DFT results

According to PBEsol, the Nb-Re-Al compound Nb₆ReAl [Pm3̄] has an E_f of -0.21 eV per atom.
According to HSE06+D3, Br2 Sr2 Te1 [R3̄m] (+1.5% uniaxial strain along [0001]) has an a of 4.638 angstrom, a c of 30.66 angstrom, a density of 4.034 g cm⁻³, an avg. NN distance r_NN of 3.121 angstrom, a min. Te–1NN distance of 3.327 angstrom and a distance from tellurium to the furthest atom in its first coordination sphere of 3.327 angstrom.
According to PBEsol, tantalum diantimonide [I4/mmm] has a ρλ along the c-axis of 11.00 10⁻¹⁶ Ω m².
At the PBEsol level, the Pt-Cd compound Pt₃Cd [R3̄m] shows a volume per atom of 15.7 A^3/atom.